[PBE+D3] β-Sn3N4 in P6_3/m, #176, neutral missing N atom (site 1 of 2), supercell of 28 atoms: theoretical maximum gap around the Fermi energy = 0.624 eV, theoretical energy of the lowest unoccupied state relative to the highest occupied state = 0.000 eV; vs expt.: undoped Sn3N4 (γ, spinel, Fd-3m): band gap = 1.55 eV
[HSE06] Bi2O2S in Fmmm, neutral O vacancy, 25-atom cell: theoretical maximum gap around the Fermi energy = 1.336 eV, theoretical energy of the lowest unoccupied state relative to the highest occupied state = 1.336 eV
[PBE+D3(BJ)] Ga2SeS in P-6m2, #187, Sb substituting for Se, substitution level 1/8 (remark: doubtful): theoretical maximum gap around the Fermi energy = 0.434 eV
[PBEsol] SnGe2Si3N8 in C2, In substituting for Si (site 1 of 2), 1 in 6: theoretical maximum gap around the Fermi energy = 1.869 eV, theoretical energy of the lowest unoccupied state relative to the highest occupied state = 0.000 eV
[HSE06] In2AlAs3 in Cm, neutral In-on-Al antisite, 30-atom cell: theoretical maximum gap around the Fermi energy = 0.946 eV, theoretical energy of the lowest unoccupied state relative to the highest occupied state = 0.946 eV
[HSE06] 1T-HfS2, As substituting for S, 1-in-18 doping, with -1% equibiaxial strain parallel to (0001): theoretical maximum gap around the Fermi energy = 0.484 eV, theoretical energy of the lowest unoccupied state relative to the highest occupied state = 0.000 eV; vs expt.: undoped HfS2 (P-3m1): band gap = 1.9 eV
[HSE06@PBE] CSiO4 in I4_1md, #109, Ga substituting for C, dopant: Ga, 12.5%: theoretical maximum gap around the Fermi energy = 4.087 eV, theoretical energy of the lowest unoccupied state relative to the highest occupied state = 0.734 eV, net spin magnetic moment per cell = 1 μ_B, largest atomic spin magnetic moment = 0.252 μ_B
[HSE06] KMgP (potassium magnesium phosphide) in P4/nmm, #129: theoretical maximum gap around the Fermi energy = 2.606 eV, theoretical energy of the lowest unoccupied state relative to the highest occupied state = 2.606 eV
[PBE0@PBE] Ge2SiN4 in P2_1/m, #11: theoretical maximum gap around the Fermi energy = 5.223 eV, theoretical energy of the lowest unoccupied state relative to the highest occupied state = 5.223 eV
[PBE0] B6P5N in Cm, #8, neutral missing P atom (site 3 of 3), supercell of 36 atoms (remark: doubtful: the run may have ended in a false, metastable or unconverged electronic or spin state): theoretical maximum gap around the Fermi energy = 1.030 eV, theoretical energy of the lowest unoccupied state relative to the highest occupied state = 0.000 eV, net spin magnetic moment per cell = 0.500 μ_B, largest atomic spin magnetic moment = 0.199 μ_B
[PBE] Cd2ZnTe3 (cadmium zinc telluride) in Cm, #8: theoretical maximum gap around the Fermi energy = 0.877 eV, theoretical energy of the lowest unoccupied state relative to the highest occupied state = 0.877 eV
[HSE06@PBE] Hf3Si3N8 in R3, C substituting for N (next to 3 Si), 1 in 16 (remark: doubtful): theoretical maximum gap around the Fermi energy = 2.236 eV